Simulation summary

Hf (P63/mmc), dissolved Al / optB86b-vdW on r2SCAN geometries (remark: the same calculation in r2SCAN missed its lab check on differences between solutes) / equilibrium activation energy of diffusion by vacancies, from its most stable site 3.30 eV
Re (P63/mmc), dissolved Ni / PBEsol on r2SCAN geometries (remark: the same calculation in r2SCAN missed its lab check on differences between solutes) / equilibrium activation energy of diffusion by vacancies, from its most stable site 5.34 eV